Calculated properties

| formula | system | method | remark | result |
|---|---|---|---|---|
| interstitial hydrogen near the interface between amorphous Al2O3 and the underlying amorphous In3GaZn2O8 | host a-Al2O3, depth from interface 2: 0.2 Å, bonded neighbors: 1 O at q = +1, 1 Ga at q = -1, Fermi level: VBM of a-In3GaZn2O8, reservoir: H2 molecules | HSE06 hybrid DFT | one site in one model; the H stays a proton, with its electrons on the stack's own atoms; not checked against measurements | E_f (q = 0) 1.51 eV |
| Al adatom on freestanding h-BN monolayer with a B vacancy, biaxially stretched by 2% | adatom at its binding site | r2SCAN+rVV10 | this method missed its lab check | atom-to-midplane distance of the sheet 0.13 Å |